r²SCAN run on HfW2C2 (R-3m, No. 166), substitutional P on the C site (P_C), 1 in 14 finished: substitution energy = 1.49 eV